| formula | space group | functional | remark | result |
|---|---|---|---|---|
| intermetallic Mg3TaRh4 | Pmmm | r²SCAN | metallic, and in good metals electrons carry most of the heat | Pugh ratio (K/G) 2.00; longitudinal sound velocity vL 5.18 km s⁻¹; transverse sound velocity 2.84 km s⁻¹; mean sound velocity vm 3.16 km s⁻¹; Debye temperature TD 381 K; lower limit of lattice thermal conductivity 0.99 W/mK |
| V10Ga6N (vanadium gallium nitride) | P-31m | r²SCAN | - | mean atomic volume 13.2 Å3/atom |